Calculated properties

## gaseous Re(OH)2, name: dihydroxorhenium
ωB97M-V//ωB97X-D3(BJ) results
remark: a ground state's spin is unsure
ground-state multiplicity: 4